Computed values

As on Si's site in 4H-SiC (P63mc) (4H polytype, quasi-cubic (k) Si site, charge +1, no free-carrier scattering, averaged over directions) was studied in HSE06 (partly with r²SCAN force constants) + T-matrix and Boltzmann transport (remark: the same calculation in r2SCAN missed its lab check on dopants that give free carriers; the defect's scattering is probably a little low), where its lattice thermal conductivity at 300 K (1e17 defects/cm³) equals 471 W/(m K), its lattice thermal conductivity at 300 K (1e18 defects/cm³) equals 462 W/(m K), its lattice thermal conductivity at 300 K (1e19 defects/cm³) equals 403 W/(m K), its lattice thermal conductivity at 300 K (1e20 defects/cm³) equals 243 W/(m K) and its lattice thermal conductivity at 300 K (1e21 defects/cm³) equals 104 W/(m K).